orthorhombic AuInZrTe3 (space group Cmcm, no. 63) by r2SCAN+rVV10 => density of states at the Fermi level 0.10 per eV per atom
monoclinic Cr2TiTe4 (space group C2/m, no. 12) by r2SCAN+rVV10 => density of states at the Fermi level 0.17 per eV per atom
BaCaAs (space group I4/mmm) by r2SCAN+rVV10 => density of states at the Fermi level 0.23 per eV per atom
orthorhombic Sr3Ga3Al2 (space group Pnma, no. 62) by r2SCAN => density of states at the Fermi level 0.42 per eV per atom
tetragonal La2Ag3Al5 (space group P-4m2, no. 115) by r2SCAN => density of states at the Fermi level 0.54 per eV per atom
orthorhombic Sc11Mg13 (space group Cmmm, no. 65) by r2SCAN => density of states at the Fermi level 0.80 per eV per atom
ScRh6Sn4 (space group P-6m2) by r2SCAN => density of states at the Fermi level 0.38 per eV per atom
Sr4InSi (space group C2/c) by r2SCAN => density of states at the Fermi level 0.33 per eV per atom
SbTeSe4 (space group P2/m) by r2SCAN+rVV10 => density of states at the Fermi level 0.38 per eV per atom
cubic LaRh4Bi12 (space group Im-3, no. 204) by r2SCAN+rVV10 => density of states at the Fermi level 0.56 per eV per atom
Mg4Ag15Al (space group P4/mmm) by r2SCAN => density of states at the Fermi level 0.29 per eV per atom
Ag3Ga7 (space group C2/m) by r2SCAN => density of states at the Fermi level 0.31 per eV per atom
Zr3S4 (space group P-1) by r2SCAN => density of states at the Fermi level 0.34 per eV per atom
cubic Mn2FeRu (space group F-43m, no. 216) by r2SCAN => density of states at the Fermi level 0.86 per eV per atom
MgMnCu4Al2 (space group I41/amd) by r2SCAN => density of states at the Fermi level 0.26 per eV per atom
orthorhombic La3Au4Al4 (space group Immm, no. 71) by r2SCAN => density of states at the Fermi level 0.64 per eV per atom